Q: What does PBEsol give for the neutral oxygen vacancy (site 1 of 3) in FeSO4 [#31] (24-atom supercell, referenced to the pure elements) (remark: not the ground state)?
A: The formation energy is 2.5 eV.

Task: estimate the SevenNet-0 (machine-learned potential) result for a neutral H interstitial in Au2AgCuIn2 [P-4m2] (24-atom cell, from the pure elements) (remark: doubtful: it relaxed to a cell whose proportions differ from the given one's by over 8%).
Answer: formation energy 0.6 eV

Q: What does HSE06 give for the neutral germanium vacancy (12-fold site) in Hf10Ge7 [#162] (34-atom host supercell, Ge-rich regime) (remark: doubtful: it includes the strain energy of another functional's geometry)?
A: The formation energy is 4.3 eV.

Task: estimate the r²SCAN result for a neutral Zn vacancy in CdZn2Se3 [I-4m2] (30-atom cell, from the pure elements).
Answer: formation energy 3.8 eV